Simulation summary

* In4Sb3As in P-43m: DFT-PBE energy of mixing from InAs and InSb in the F-43m structure 15.01 meV/atom